NbPd<sub>6</sub>Ag (space group Cmmm), (001)-oriented surface by DFT (r2SCAN) (remark: on (001), next to Nb and Pd) => E<sub>ads</sub>(dissociated H<sub>2</sub>, adjacent fragments, r2SCAN) -0.65 eV
TiSnO<sub>4</sub> (space group Cmmm), (100)-oriented surface by DFT (r2SCAN) (remark: on (100), next to O and Ti) => E<sub>ads</sub>(dissociated H<sub>2</sub>, adjacent fragments, r2SCAN) -0.53 eV
PrEuRuH<sub>6</sub> (space group F-43m), (111)-oriented surface by DFT (r2SCAN) (remark: on the PrH3 side of (111), next to Eu and Pr) => E<sub>ads</sub>(dissociated H<sub>2</sub>, adjacent fragments, r2SCAN) 0.41 eV
Zr4Cu3 (space group I4/mmm), (001) surface by DFT (r2SCAN) (remark: on (001), next to Cu and Zr) => E<sub>ads</sub>(dissociated H<sub>2</sub>, adjacent fragments, r2SCAN) -0.94 eV
Mn2ZnN (space group Cmcm), (001) surface by DFT (r2SCAN) (remark: on (001), next to Mn and Zn) => E<sub>ads</sub>(dissociated H<sub>2</sub>, adjacent fragments, r2SCAN) -0.62 eV
Pt<sub>2</sub>AuIn<sub>4</sub> (space group R-3m), (10-11)-oriented surface by DFT (r2SCAN) (remark: on (10−11), next to Au and Pt) => E<sub>ads</sub>(dissociated H<sub>2</sub>, adjacent fragments, r2SCAN) 0.27 eV
thortveitite-type Cd<sub>2</sub>V<sub>2</sub>O<sub>7</sub>, (110)-oriented surface by DFT (r2SCAN) (remark: on (110), next to Cd and O) => E<sub>ads</sub>(dissociated H<sub>2</sub>, adjacent fragments, r2SCAN) 0.52 eV
NaCl-type ScAs, (100)-oriented surface by DFT (r2SCAN) (remark: on (100), next to As and Sc) => E<sub>ads</sub>(dissociated H<sub>2</sub>, adjacent fragments, r2SCAN) 2.03 eV
Hf<sub>4</sub>N<sub>3</sub> (space group R3m), (10-11)-oriented surface by DFT (r2SCAN) (remark: on the second side of (10−11), next to Hf) => E<sub>ads</sub>(dissociated H<sub>2</sub>, adjacent fragments, r2SCAN) -2.19 eV
CsGeTaS<sub>5</sub> (space group P-1), (011)-oriented surface by DFT (r2SCAN) (remark: on (011), next to S and Ta) => E<sub>ads</sub>(dissociated H<sub>2</sub>, adjacent fragments, r2SCAN) 1.22 eV
Cu<sub>2</sub>CdGeTeS<sub>3</sub> (space group Cm), (010)-oriented surface by DFT (r2SCAN) (remark: on (010), next to Cd, Cu and S) => E<sub>ads</sub>(dissociated H<sub>2</sub>, adjacent fragments, r2SCAN) -0.02 eV
WNi<sub>2</sub> (space group Immm), (110)-oriented surface by DFT (r2SCAN) (remark: on (110), next to Ni and W) => E<sub>ads</sub>(dissociated H<sub>2</sub>, adjacent fragments, r2SCAN) -1.53 eV